Calculated properties

trigermanium tetranitride (Ge3N4) in No. 220
functional: PBE0
computed band gap: 3.7 eV

cubic spinel cadmium indium oxide, -3% biaxial strain in the (110) plane, other dimensions held
functional: GGA-PBE
computed band gap: 1.1 eV

CdZn2Te3 in No. 20
functional: rev-vdW-DF2
computed band gap: 0.8 eV

In2GaBAs4 in No. 82
functional: PBE0@PBE
computed band gap: 1.7 eV

Li4BaSe2I2 in No. 123
functional: HSE06@PBE
computed band gap: 2.3 eV

Mg5Zn2O7 in No. 166, -2.25% uniaxial strain along [11-20], other dimensions held
functional: optB88-vdW
computed band gap: 3.5 eV

WMoSe4, sheet
functional: HSE06@PBE
computed band gap: 2.1 eV

titanium orthosilicate (TiSiO4) in No. 65
functional: GW (G0W0 from LDA)
computed band gap: 2.9 eV